Calculated properties

Formula; Symmetry; Functional; Remark; Volume [Å³/atom]
IrCo2AlGa2; I4mm; HSE06; doubtful; 12.7